Simulation summary

## beta-Si3N4 [P63/m], (0001) surface, 7.3 Å film
RPBE results
electron affinity (EA): 3.66 eV
experiment: Si3N4 (amorphous): electron affinity = 2.1 eV

## B1 aluminium nitride, (001) facet, 22.2 Å slab
HSE06+D3(BJ) results
electron affinity (EA): 1.02 eV
experiment: AlN (P63mc): electron affinity = 1.9 eV

## 1T-tin(IV) selenide [P-3m1], two-dimensional crystal, 1-layer
PBE+D3 results
electron affinity (EA): 5.32 eV
experiment: SnSe2 (P-3m1): electron affinity = 5.18 eV (n-type)

## rhombohedral bismuth iodide, two-dimensional crystal, 2L
HSE06+D3(BJ) results
electron affinity (EA): 3.82 eV

## tantalum(V) oxide (Ta2O5) [Cmmm], (010) facet, 19.5 Å slab
GGA-PBEsol results
electron affinity (EA): 4.75 eV
experiment: Ta2O5 (phase not stated): electron affinity = 3.3 eV

## Sn2Hf2Se3S5 [Cm], two-dimensional crystal, 1-layer
PBE+D3(BJ) results
remark: doubtful
electron affinity (EA): 6.15 eV

## diamond (carbon), (110) facet, 5.0 Å layer with hydrogen surface passivation
r²SCAN results
electron affinity (EA): 0.74 eV

## zircon (ZrSiO4), (110) facet, 7.1 Å slab
RPBE results
electron affinity (EA): 3.52 eV

## 4H-tin(IV) sulfide, two-dimensional crystal, 1-layer
rSCAN results
electron affinity (EA): 5.26 eV
experiment: SnS2 (P-3m1): electron affinity = 4.16 eV (single crystal, 300 K, slight surface contamination, possible band bending, XPS and IPES)

## ZnHg4SeTe4 [R3m], (11-20) facet, 9.0 Å slab
r²SCAN results
electron affinity (EA): 4.18 eV

## Sr2H3I [P-3m1], (11-20) facet, 6.4 Å slab
LDA results
electron affinity (EA): 1.68 eV

## magnesium metasilicate (MgSiO3) [C2/m], (001) facet, 11.1 Å slab
PBE+D3(BJ) results
electron affinity (EA): 3.75 eV